When the aqueous-phase conversion of [VO2(OH)2]⁻ to [VO(O2)(OH)2]⁻ by H2O2 with release of H2O (ligand, in any protonation state: peroxide) is calculated with PBE0-D3(BJ)/SMD//B3LYP-D4 with no outer waters (remark: not checked against measurements, and ωB97M-V/SMD's mean absolute error on binding constants is 8.1 log units), the common logarithm of the reaction equilibrium constant at 25 °C is 4.7.

When the reaction CNH2* → NH2* + C* on Mo(321) is calculated with optB88-vdW//rev-vdW-DF2 (remark: the same calculation in rev-vdW-DF2 missed its lab check), the activation energy (Ea) relative to the adsorbed reactant state is 0.82 eV.

We ran LC-ωPBE-D3(BJ)/SMD//B3LYP-D4 on Si–Si bond scission in SiH3-SiH3 (Si cluster model) by aqueous HF2⁻ (3 additional explicit water molecules, 1 M etchant, associative mechanism) (remark: this method missed its lab check; the change with temperature is unreliable) and found that its log10 of the Eyring rate constant per bond (s⁻¹) at 80 °C and 1 M etchant is -5.0.

We ran scalar-relativistic ωB97M-V on the isolated neutral Mg–Tc diatomic system (lowest-energy electronic solution found, vs. two non-interacting atoms) (remark: not checked against measurements) and found that its V(r = 0.5 Å) is 1016.7 eV, its V(r = 0.6 Å) is 565.1 eV, its V(r = 0.7 Å) is 341.0 eV, its V(r = 0.8 Å) is 218.2 eV, its V(r = 0.9 Å) is 143.6 eV and its V(r = 1 Å) is 94.66 eV.

We ran scalar-relativistic LDA on the isolated neutral Hf–Bi diatomic system (energies in the center-of-mass system, classical scattering by the repulsive branch of the lowest state identified) (remark: not checked against measurements) and found that its σMT(E = 100 eV) is 5.97 Å², its σMT(E = 300 eV) is 3.90 Å², its σMT(E = 1000 eV) is 2.28 Å² and its σMT(E = 3000 eV) is 1.33 Å².

When a Ga atom (bonded to 4 O; to 5 O without the defect; 2.78 Å from the defect) at interstitial H (charge -1; as a hydroxyl; nearest metals Ga at 2.4 Å, Zn at 2.7 Å, Ga at 2.8 Å, Zn at 2.8 Å and Zn at 3.0 Å) in amorphous In-Ga-Zn oxide (In:Ga:Zn = 3:1:1) is calculated with HSE06 on r2SCAN geometries (remark: such values missed their lab check; a learned potential made the glass; it may ionize in a larger cell; metals trap two of the electrons, and in HSE06 such forms are almost never as stable as charge +1; includes a lasting rearrangement of the glass), the quadrupole interaction constant C_Q of the ⁷¹Ga nucleus is 23.1 MHz.

When Be-Sn co-doped wurtzite GaN with 8.33% Be and 8.33% Sn on the cation sites (zero stress, one Ga40Be4Sn4N48 special quasirandom structure (SQS)) is calculated with r2SCAN+rVV10, the density ρ is 6.084 g cm⁻³, the effective frequency of polar phonons polarized perpendicular to c is 542 cm^-1 and the effective polar phonon frequency along c is 517 cm^-1.

We ran PBE0-D3(BJ)/SMD//B3LYP-D4 with 12 explicit outer waters on the aqueous equilibrium [HfF5(H2O)2]⁻ + F⁻ ⇌ [HfF6]²⁻ + 2 H2O (remark: the same calculation in ωB97M-V/SMD missed its lab check; the method's mean absolute error on like measurements is 2.2 log units) and found that its log K for binding at 25 °C is 4.1.